Computed values

pristine (101) face of TiO2 in the anatase structure, ordered monolayer of the thiol C11H22S (R-SH → RS* + H*, R = undec-10-enyl, H* on a surface anion), Γ = 5.17 molecules nm⁻², 2/cell; rev-vdW-DF2 (remark: protons moved, so the layer isn't quite the equation's product); gauche defect count of the molecular tails 0 per cell; average number of bonds to the surface 1 per molecule; average S(molecule)–Ti(surface) bond distance 2.59 Å
gas-phase reaction RuHF2 → RuF + HF; transition-state theory on r²SCAN-D4//PBE0-D3(BJ) (remark: not checked against measurements; the saddle lies below the separated products; spin-orbit coupling is treated only roughly); log10[k∞(200 °C)/s⁻¹] -9.6; log10[k∞(300 °C)/s⁻¹] -5.1; log10[k∞(400 °C)/s⁻¹] -2.0
adsorbed cobalt cluster of 5 atoms on clean monoclinic HfO2(-111), lowest-energy geometry found, no chemical reaction with the support; rev-vdW-DF2 (remark: the same calculation in r2SCAN+rVV10 missed its lab check; the flat form isn't level); energy per metal atom referenced to the bulk phase of the metal 1.85 eV; energy released per atom on forming the adsorbed cluster from free gas-phase atoms (positive if exothermic) 3.32 eV; energy required to break up into separate 3- and 2-atom clusters on the surface 1.92 eV
aqueous [Hf(OH)4(H2O)2] complex, octahedral coordination, spin singlet; B3LYP-D4/C-PCM with 12 explicit outer waters; average Hf–O distance to the hydroxo ligands 2.052 Å; average Hf–OH₂ bond length 2.314 Å; mean H-bond count with outer waters (solute as donor) 7; average number of hydrogen bonds accepted from outer-sphere water molecules 4.7
Si in place of one Mo atom 0.1 Å below the Mo/Si-terminated tetragonal MoSi2(110) surface; r²SCAN+rVV10 on rescaled rev-vdW-DF2 geometries (remark: the same calculation in rev-vdW-DF2 missed its lab check on pure metals); substitution energy E_sub (Si on the Mo site, elemental solid reference states) 1.84 eV; segregation energy relative to the equivalent site 4.6 Å below the surface (negative if this site is favored) -3.21 eV
reaction Si(OH)3-OH + H3PO4 + H3O⁺ (Si–O cleavage, aq), 3 more waters included explicitly, 1 mol dm⁻³ etchant with its components already associated, proceeds associatively; ωB97M-V/SMD//B3LYP-D4 (remark: this method missed its lab check); gas-phase electronic energy component of the Gibbs free energy of activation at 25 °C -59.5 kJ mol⁻¹; contribution of implicit solvation to the free energy of activation at 25 °C 38.9 kJ mol⁻¹; zero-point component ΔE_ZPE of the Gibbs activation energy at 25 °C 12.6 kJ mol⁻¹; thermal enthalpy correction to ΔG‡ (excluding ZPE) at 25 °C -3.0 kJ mol⁻¹; entropy correction (-TΔS) to the Gibbs activation energy at 25 °C 59.1 kJ mol⁻¹
wurtzite GaN (space group P63mc), Si on N's site, net spin 1 μB at charge 0 and 0 μB at charge -1; r2SCAN (remark: such values missed their lab check); Franck–Condon shift d_FC in charge state 0, from the geometry of charge state -1 0.44 eV; Huang–Rhys factor in charge state 0, starting from the geometry of charge state -1 11; ħω_eff, charge state q = 0, along the 0/-1 configuration coordinate 33 meV; Franck–Condon shift d_FC in charge state -1, from the geometry of charge state 0 0.47 eV; Huang–Rhys factor in charge state -1, starting from the geometry of charge state 0 11; ħω_eff, charge state q = -1, along the 0/-1 configuration coordinate 34 meV
beta-trisilicon tetranitride, Sb_Si; HSE06 (remark: the host's gap may be too narrow; this method missed its lab check); ε(+1/−1) − E_v 2.91 eV; E_c − ε(+1/−1) 2.86 eV; ε(−1/−3) − E_v 5.06 eV; E_c − ε(−1/−3) 0.71 eV
alpha-titanium(III) bromide; r²SCAN+rVV10//rev-vdW-DF2 (remark: has imaginary modes; open d shells are described poorly without a U; only collinear orders in a small cell were searched); net moment m per formula unit 1 μB; largest atomic magnetic moment 0.93 μB
gas-phase reaction Zr(OH)4 → Zr(OH)3 + OH; r²SCAN-D4//PBE0-D3(BJ) (remark: not checked against measurements); bond dissociation enthalpy (BDE) at 298 K 506.3 kJ mol⁻¹
gaseous MgCl(OSiMe3), name: chloro(trimethylsiloxo)magnesium; ωB97M-V//ωB97X-D3(BJ); Mg 3s character of the excess-electron orbital in the relaxed anion 64 %; Cl 3p character of the excess-electron orbital in the relaxed anion 6 %; residual weight of the relaxed anion's extra-electron orbital after projecting out the occupied free-atom shells 24 %; RMS radius of the excess-electron orbital in the relaxed anion 2.3 Å
freestanding ZrO2 membrane with (010) faces and 6 cation layers, derived from the monoclinic P21/c polymorph, with 1 adsorbed H2O per face in a 27 Å² surface unit cell; one-shot HSE06 on r²SCAN+rVV10 orbitals and geometries (remark: the same calculation in r2SCAN+rVV10 missed its lab check); γ_surf (mean of both faces, relative to the crystal and free H2O at 0 K) 0.62 J m-2; average adsorption energy E_ads per H2O molecule, referenced to the clean slab (negative if favourable) -1.127 eV
Mo(NMe2)4 adsorbed on bare θ-TaN(0001), ending in Ta, coverage 1.12 per nm², intact; r²SCAN+rVV10 (remark: this method missed its lab check; the program warned about an electronic state; partly dissociated, with a bond stretched by over 18%; the surface is metastable, as it has a lower form; at best metastable, as a reacted form is lower in r2SCAN+rVV10); ΔE_ads (negative means binding) -4.69 eV
Mo interstitial within a freestanding 2H-MoSe2 monolayer; HSE06 (remark: the same atoms are lower as another defect; not checked against measurements); binding energy of the free neutral atom to the sheet (positive if bound) 0.80 eV
Cu (111), bare, reaction Ru(EtCp)2 → Ru(EtCp)* + EtCp* (Ru(EtCp)2 = bis(ethylcyclopentadienyl)ruthenium) at a full inhibitor layer of trichloro(propyl)silane (bound by Si(nPr)Cl3 → SiC3H7Cl2* + Cl*; 2.0 per nm²), in-plane cell area 1.48 nm², pressure of the gas 10 Pa; transition-state theory on rev-vdW-DF2//r²SCAN+rVV10 (remark: not checked against measurements; a surface atom is drawn up, over an unknown barrier; from a constrained structure, not a true saddle; the final products' energy is unknown; the inhibitors move aside, over an unknown barrier; with estimated vibrations); log10 of the site-normalized net reaction rate in s⁻¹ at 150 °C, with competing channels neglected -22.2; log10 of the site-normalized net reaction rate in s⁻¹ at 250 °C, with competing channels neglected -18.1; log10 of the site-normalized net reaction rate in s⁻¹ at 350 °C, with competing channels neglected -15.2
In2O3 in the amorphous state, O atom (bonded to 4 In at 2.12 to 2.22 Å), pristine structure from quench run 2; LAK on r²SCAN geometries (remark: such values missed their lab check; a learned potential made the glass); C_Q(¹⁷O) -1.99 MHz